Task: estimate the r2SCAN+rVV10 result for the (001) surface of monoclinic (P21/c) HfO2 (with water at a chemical potential of -1.0 eV from a free molecule's energy at 0 K, lowest termination found) (remark: not checked against measurements).
Answer: water coverage 7.6 H2O per nm²